{"formula": "chalcopyrite beryllium silicon nitride", "case": "(110) plane strained biaxially by +2%, remaining dimensions unchanged", "xc": "r2SCAN", "mean nearest-neighbour distance [Å]": 1.762, "minimum first-shell distance around Si [Å]": 1.754, "longest Si–neighbour distance in the first coordination sphere [Å]": 1.763}